| compound | space group | method | remark | ΔEf [eV atom⁻¹] |
|---|---|---|---|---|
| Pb₃SnCs₄Br₁₂ | I4/m, tetragonal | r²SCAN | - | -1.57 |
| Sc3Cu3Se4S2 | Cm | HSE | - | -1.39 |
| Ag2HgSnS3Te | Cm | GGA-PBEsol | - | -0.19 |
| WPt2Ni2 | C2/m | HSE | doubtful: it includes the strain energy of another functional's geometry | -0.19 |